## Hf diffusion along the Σ5 (310)[001] symmetric tilt grain boundary in fcc Cu
RPBE results
remark: the same calculation in r2SCAN missed its lab check
Hf_Cu–V_Cu pair migration barrier along [001]: 1.26 eV
Hf_Cu–V_Cu pair migration barrier along [1-30]: 1.32 eV